Simulation summary

- cubic FeRu<sub>3</sub>Si<sub>4</sub> (Im-3m, no. 229): DFT (LDA) E<sub>form</sub> -0.65 eV per atom